Simulation summary

compound; symmetry; method; bulk modulus [GPa]
Sr3MgAu3; C2/m; DFT-r2SCAN; 40